Within HSE06 on r²SCAN geometries, an H on metal at an O vacancy holding one H (charge +1) in low-density amorphous structure of InGaZnO4 at 4.75 grams per cubic centimetre (remark: such values missed their lab check, which had only other elements; a learned potential made the glass; some sites include a lasting rearrangement of the glass) is found to have an arithmetic mean of the ²H C_Q magnitudes at 24 sites of 0.059 MHz, an unsigned quadrupolar coupling C_Q of the ²H nucleus, lowest value among 24 sites of 0.029 MHz, a largest absolute ²H quadrupole coupling constant C_Q among 24 sites of 0.084 MHz and a 1σ width of the distribution of ²H quadrupolar coupling (C_Q) magnitudes over 24 sites of 0.015 MHz.